Al3In4PAs6 (space group R3m), neutral vacancy on the As sublattice (site 4 of 6), 42-atom supercell, referenced to the pure elements
functional: r²SCAN+D3(BJ)-ATM
remark: doubtful: it includes the strain energy of another functional's geometry
formation energy E_f: 2.62 eV